Calculated properties

| Formula | Case | Method | Ge-F distance at the transition state (a bond that the reaction forms) [Å] | O-H distance at the transition state (a bond that the reaction forms) [Å] | H-H distance at the transition state (a bond that the reaction forms) [Å] | F-H distance at the transition state (a bond that the reaction breaks) [Å] | O-H distance at the transition state (a bond that the reaction breaks) [Å] | Ge-H distance at the transition state (a bond that the reaction breaks) [Å] |
|---|---|---|---|---|---|---|---|---|
| Ge(110), with one H on each top Ge atom | etch step (*Ge)(*GeH)2GeH + HF(g) + H2O(g) → (*Ge)(*GeH)2GeF + H2(g) + H2O(g) (HF replacing H, with H2O as the proton's relay), 1.36 nm² cell | r²SCAN+rVV10 | 2.04 | 1.03 | 0.98 | 1.44 | 1.25 | 1.78 |